Simulation summary

r2SCAN+U gives CrO$_{3}$V (P1, no. 1) a bulk over shear modulus of 2.22, a longitudinal sound speed of 8.50 km/s, a transverse sound speed of 4.51 km/s, a mean sound speed of 5.04 km/s, a Debye temperature of 698 K and a minimum lattice thermal conductivity of 2.1 W/(m K).
r²SCAN gives B$_{5}$F$_{3}$O$_{7}$Pb (Cmc2$_{1}$, no. 36) a bulk over shear modulus of 1.34, a longitudinal sound speed of 4.34 km/s, a transverse sound speed of 2.66 km/s, a mean sound speed of 2.93 km/s, a Debye temperature of 391 K and a minimum lattice thermal conductivity of 1.1 W/(m K).
r²SCAN predicts that B$_{2}$Ni$_{3}$Y (P6/mmm, no. 191) (remark: metallic, and in good metals electrons carry most of the heat) has a bulk over shear modulus of 2.10, a longitudinal sound speed of 6.77 km/s, a transverse sound speed of 3.65 km/s, a mean sound speed of 4.08 km/s, a Debye temperature of 545 K and a minimum lattice thermal conductivity of 1.6 W/(m K).
r2SCAN+U gives FeO$_{8}$RuSr$_{4}$ (Cmmm, no. 65) a bulk over shear modulus of 1.82, a longitudinal sound speed of 6.43 km/s, a transverse sound speed of 3.62 km/s, a mean sound speed of 4.03 km/s, a Debye temperature of 500 K and a minimum lattice thermal conductivity of 1.3 W/(m K).
r²SCAN predicts that CoHfIrTi (F$\bar{4}$3m, no. 216) (remark: metallic, and in good metals electrons carry most of the heat) has a bulk over shear modulus of 2.46, a longitudinal sound speed of 4.81 km/s, a transverse sound speed of 2.47 km/s, a mean sound speed of 2.77 km/s, a Debye temperature of 330 K and a minimum lattice thermal conductivity of 0.87 W/(m K).
r2SCAN+rVV10 predicts that AsBrO (C2, no. 5) has a bulk over shear modulus of 1.72, a longitudinal sound speed of 2.50 km/s, a transverse sound speed of 1.43 km/s, a mean sound speed of 1.59 km/s, a Debye temperature of 165 K and a minimum lattice thermal conductivity of 0.36 W/(m K).
r2SCAN+rVV10 gives C7H12N6 (P-1) a bulk over shear modulus of 1.87, a longitudinal sound speed of 4.82 km/s, a transverse sound speed of 2.70 km/s, a mean sound speed of 3.00 km/s, a Debye temperature of 450 K and a minimum lattice thermal conductivity of 1.4 W/(m K).
r²SCAN predicts that Ca2Mg12Al7 (P-3) (remark: metallic, and in good metals electrons carry most of the heat) has a bulk over shear modulus of 1.69, a longitudinal sound speed of 6.33 km/s, a transverse sound speed of 3.64 km/s, a mean sound speed of 4.04 km/s, a Debye temperature of 432 K and a minimum lattice thermal conductivity of 0.98 W/(m K).
r2SCAN+U gives Ni$_{3}$O$_{8}$Zn$_{2}$ (C2/m, no. 12) a bulk over shear modulus of 3.03, a longitudinal sound speed of 6.57 km/s, a transverse sound speed of 3.15 km/s, a mean sound speed of 3.54 km/s, a Debye temperature of 494 K and a minimum lattice thermal conductivity of 1.6 W/(m K).
r²SCAN predicts that Au$_{4}$MgZn$_{5}$ (C2/m, no. 12) (remark: metallic, and in good metals electrons carry most of the heat) has a bulk over shear modulus of 4.82, a longitudinal sound speed of 3.42 km/s, a transverse sound speed of 1.38 km/s, a mean sound speed of 1.56 km/s, a Debye temperature of 185 K and a minimum lattice thermal conductivity of 0.54 W/(m K).
r²SCAN predicts that AlCo$_{4}$Y (P$\bar{6}$m2, no. 187) (remark: metallic, and in good metals electrons carry most of the heat) has a bulk over shear modulus of 2.19, a longitudinal sound speed of 5.64 km/s, a transverse sound speed of 3.01 km/s, a mean sound speed of 3.36 km/s, a Debye temperature of 412 K and a minimum lattice thermal conductivity of 1.1 W/(m K).
r²SCAN gives Co$_{2}$IrNi$_{8}$ (C2/m, no. 12) (remark: metallic, and in good metals electrons carry most of the heat) a bulk over shear modulus of 2.20, a longitudinal sound speed of 5.87 km/s, a transverse sound speed of 3.12 km/s, a mean sound speed of 3.49 km/s, a Debye temperature of 468 K and a minimum lattice thermal conductivity of 1.4 W/(m K).
r²SCAN gives Ba$_{3}$O$_{9}$Pt$_{2}$ (R$\bar{3}$c, no. 167) (remark: metallic, and in good metals electrons carry most of the heat) a bulk over shear modulus of 2.33, a longitudinal sound speed of 4.15 km/s, a transverse sound speed of 2.17 km/s, a mean sound speed of 2.43 km/s, a Debye temperature of 297 K and a minimum lattice thermal conductivity of 0.80 W/(m K).
r²SCAN gives chalcopyrite magnesium silicon phosphide a bulk over shear modulus of 2.10, a longitudinal sound speed of 7.54 km/s, a transverse sound speed of 4.07 km/s, a mean sound speed of 4.54 km/s, a Debye temperature of 491 K and a minimum lattice thermal conductivity of 1.2 W/(m K).
r²SCAN gives CuRhVS4 (Imma) (remark: metallic, and in good metals electrons carry most of the heat) a bulk over shear modulus of 2.73, a longitudinal sound speed of 5.81 km/s, a transverse sound speed of 2.88 km/s, a mean sound speed of 3.23 km/s, a Debye temperature of 375 K and a minimum lattice thermal conductivity of 0.98 W/(m K).
r2SCAN+rVV10 predicts that In$_{7}$S$_{10}$ (R32, no. 155) has a bulk over shear modulus of 1.57, a longitudinal sound speed of 3.07 km/s, a transverse sound speed of 1.80 km/s, a mean sound speed of 2.00 km/s, a Debye temperature of 200 K and a minimum lattice thermal conductivity of 0.42 W/(m K).